Calculated properties

Compound  Space group  Functional  Remark  Highest magnetic moment on any atom [Bohr magnetons]  Spontaneous magnetization [T]  Ferromagnetic stabilization energy relative to the lowest competing magnetic order [meV per magnetic atom]
BiIn$_7$V$_8$O$_{28}$ (bismuth indium vanadium oxide)  C2  r²SCAN  the magnetic order is undecided  1.10  0.16  0.0